Task: estimate the r2SCAN+rVV10 result for the (101) surface of Bi2OS2 (P4/nmm) (ending in BiS over O, from the bulk band edges).
Answer: CBM depth below vacuum 4.1 eV

Q: What does r2SCAN+rVV10 with HSE06 band edges give for F on O's site in ZnC6H2O4N2·2H2O (P-1) (site 2i at 0.44 0.29 0.13, in equilibrium with the phases into which the crystal would decompose) (remark: further charges may be stable)?
A: The defect formation energy with EF halfway between the VBM and CBM is -0.17 eV.

Task: estimate the r2SCAN with HSE06 band edges result for substitutional Ta on the Mo site in scheelite-type barium molybdate (I41/a) (remark: further charges may be stable).
Answer: ε(0/1−) − Ev 1.80 eV and Ec − ε(0/1−) 3.79 eV

Q: What does CCSD(T) embedded in RPA+ give for interstitial C diffusion in bixbyite yttrium oxide (q = -2) (remark: this method missed its lab check)?
A: The migration energy barrier in the [0 1 0] direction is 1.49 eV.

Task: estimate the r2SCAN meta-GGA result for a neutral Cu vacancy in Ni15CuAl4 (P4/mmm) (Cu-rich).
Answer: formation enthalpy 1.6 eV

Task: estimate the r2SCAN with HSE06 band edges result for V on Sc's site in ScVO4 (Cmcm) (remark: further charges may be stable).
Answer: emission FWHM at 300 K for hole capture in charge state 0 0.62 eV

Q: What does HSE06 hybrid DFT give for substitutional F on the O site complexed with substitutional Ti on the Al site in corundum (alumina)?
A: The ε(2+/1+) − Ev is 3.47 eV, the Ec − ε(2+/1+) is 4.64 eV, the ε(1+/0) − Ev is 5.49 eV, the Ec − ε(1+/0) is 2.62 eV, the ε(0/2−) − Ev is 7.52 eV and the Ec − ε(0/2−) is 0.58 eV.

Task: estimate the r2SCAN meta-GGA result for the (100) facet of HoCrB4 (Pbam) (terminated by B (out of HoCrB2), with B, HoCrB (out of HoCrB2) and B beneath).
Answer: work function 4.4 eV